Q: What does HSE06 ΔSCF give for a Si atom (bonded to 3 O at 1.61 to 1.64 Å and 1 Si at 2.43 Å; 1.3 Å from the defect's centre; 0.6 Å into the amorphous SiO2 from the interface) at an O vacancy (charge 0; 0.2 Å into the amorphous SiO2 from the interface) in a stack of Si(110)–SiO2 interface (remark: atoms' shifts narrowly missed their lab check; one small model of the interface; the frozen core made Si's shifts 12% too large in test molecules; includes this model's interface dipole)?
A: The BE(Si 2p) − mean BE(Si 2p inside defect-free Si) is 2.45 eV.